First-principles data

Sr8Pd in Fm-3m, #225 by PBEsol, quasi-harmonic to first order → average linear thermal expansion coefficient at 300 K (PBEsol) 18.8 ×10⁻⁶ K⁻¹, Grüneisen γ (PBEsol, 300 K) 0.91, thermal pressure coefficient αK_T at 300 K (PBEsol) 0.80 MPa/K